Computed values

Ge4PbSTe4 (R3m, #160) by DFT-LDA (remark: doubtful: it includes the strain energy of another functional's geometry) → formation energy -0.14 eV per atom
B4N3P (Cm, #8), +1.5% biaxial strain in (001), no Poisson relaxation by GGA-PBE → orientationally averaged effective hole mass (harmonic average) 0.380 m0, ΔE vs. the undeformed cell 7.059 meV atom⁻¹, average in-plane stress (tensile positive) 9.833 GPa
Ag5CuSn2 (Pmm2, #25), -1% (010) biaxial strain by GGA-PBE → maximum first-shell Cu–neighbour separation r_max 3.008 angstrom, perpendicular strain ε_⊥ along the (010) normal 1.143 %
LaNaO6Pb2 (Amm2, #38) by vdW-DF-cx (remark: doubtful) → density of states N(E) averaged over approximately E_F ± 0.2 eV 0.071 states/eV per atom
ordered GaP0.25As0.75 (Amm2, #38) by GGA-PBE → cell volume per atom 23.3 Å³ per atom
Al2N3Sc (P3m1, #156) by GGA-PBEsol → static dielectric constant κ 10.8
Al3Zr (I4/mmm, #139), in the unit cell of TiAl3 by GGA-PBE → frequency of the lowest Γ-point optical mode (negative values denote imaginary frequencies) 160.0 cm-1
C4MoSi3 (Cm, #8) by WC (remark: doubtful: it includes the strain energy of another functional's geometry) → formation energy 0.11 eV per atom